DFT results

Crystal & Space group & Case & Method & Capacity on filling it with Li [mAh/g] \\
\hline
AlCrO$_{7}$V & P2$_{1}$/c & element: Li & derived from the filling of voids (a learned potential's choice of filling) & 108 \\